Formula & Symmetry & Theory & Remark & Excess enthalpy over a mechanical mixture of C2 RbAsF$_4$ and C2 RbAsCl$_4$ [meV atom⁻¹] \\
\hline
monoclinic RbAsCl$_2$F$_2$ & No. 5 & r2SCAN meta-GGA & doubtful: the cell and its end members may not have kept one structure & 1.004 \\